Calculated properties

Q: What does DFT-r2SCAN give for LaInSe2 (#166)?
A: The G_VRH is 18.85 GPa, the E_VRH is 48.31 GPa, the elastic stiffness coefficient c11 is 64.84 GPa, the elastic stiffness coefficient c12 is 21.63 GPa, the elastic stiffness coefficient c13 is 25.49 GPa and the elastic stiffness coefficient c33 is 55.61 GPa.

Q: What does PET-MAD-S 1.6 (machine-learned potential) give for Hf5RhSb2 (#140)?
A: The G_VRH is 50.12 GPa, the E_VRH is 132.1 GPa, the elastic stiffness coefficient c11 is 219.1 GPa, the elastic stiffness coefficient c12 is 96.82 GPa, the elastic stiffness coefficient c13 is 67.20 GPa and the elastic stiffness coefficient c33 is 196.4 GPa.

Q: What does DFT-r2SCAN give for YTaN2O (Ima2)?
A: The G_VRH is 103.4 GPa, the E_VRH is 267.9 GPa, the ν (Hill average) is 0.296, the v_L (polycrystal) is 6.518 km/s, the transverse acoustic velocity v_T in polycrystalline form is 3.510 km/s and the Debye characteristic temperature from elastic data is 503.7 K.

Task: estimate the PET-MAD-S 1.6 (machine-learned potential) result for CsRb2In9 (#119).
Answer: G_VRH 12.73 GPa, E_VRH 32.86 GPa, elastic stiffness coefficient c11 45.60 GPa, elastic stiffness coefficient c12 13.64 GPa, elastic stiffness coefficient c13 17.26 GPa and elastic stiffness coefficient c33 48.46 GPa

Task: estimate the DFT-PBEsol result for RaBe2P2 (I4/mmm).
Answer: G_VRH 53.43 GPa, E_VRH 128.1 GPa, elastic stiffness coefficient c11 160.3 GPa, elastic stiffness coefficient c12 17.02 GPa and elastic stiffness coefficient c13 40.58 GPa

Task: estimate the PET-OMat-S+D3(BJ) (machine-learned potential) result for In2Al2BAs5 (Cm).
Answer: G_VRH 34.97 GPa, E_VRH 89.93 GPa, highest Γ-point phonon frequency of the simulation cell 593.5 cm^-1, ν (Hill average) 0.286, Vickers hardness (empirical model) 5.280 GPa and v_L (polycrystal) 4.876 km/s

Task: estimate the PET-OMAD-S (machine-learned potential) result for TiSiSb (#129).
Answer: G_VRH 83.54 GPa, E_VRH 201.2 GPa, elastic stiffness coefficient c11 187.0 GPa, elastic stiffness coefficient c12 92.19 GPa, elastic stiffness coefficient c13 64.67 GPa and elastic stiffness coefficient c33 202.3 GPa

Task: estimate the SevenNet-0 (machine-learned potential) result for Cu3In2 (#164).
Answer: G_VRH 13.21 GPa, E_VRH 37.64 GPa, elastic stiffness coefficient c11 111.7 GPa, elastic stiffness coefficient c12 84.86 GPa, elastic stiffness coefficient c13 63.31 GPa and elastic stiffness coefficient c33 110.1 GPa

Q: What does DFT-HSE06 give for CsRbNb2N4 (F-43m)?
A: The G_VRH is 32.35 GPa, the E_VRH is 88.18 GPa, the elastic stiffness coefficient c11 is 133.7 GPa, the elastic stiffness coefficient c12 is 93.74 GPa, the elastic stiffness coefficient c44 is 44.72 GPa and the ν (Hill average) is 0.363.

Task: estimate the DFT-HSE06 result for BaCa3Sb2O (#107).
Answer: G_VRH 26.02 GPa, E_VRH 63.71 GPa, elastic stiffness coefficient c11 89.58 GPa, elastic stiffness coefficient c12 29.09 GPa, elastic stiffness coefficient c13 23.53 GPa and elastic stiffness coefficient c33 41.51 GPa

Task: estimate the DFT-HSE06 result for ZnCd5S5Se (P2).
Answer: G_VRH 20.14 GPa, E_VRH 54.34 GPa, energy relative to the composition-weighted average of Zn6S5Se and Cd6S5Se in their C222 forms 5.462 meV/atom, ν (Hill average) 0.349, v_L (polycrystal) 4.255 km/s and transverse acoustic velocity v_T in polycrystalline form 2.049 km/s

Q: What does PET-OMat-S (machine-learned potential) give for La2CoAuC (#123)?
A: The G_VRH is 34.51 GPa, the E_VRH is 91.82 GPa, the elastic stiffness coefficient c11 is 154.8 GPa, the elastic stiffness coefficient c12 is 50.33 GPa, the elastic stiffness coefficient c13 is 41.35 GPa and the elastic stiffness coefficient c33 is 249.0 GPa.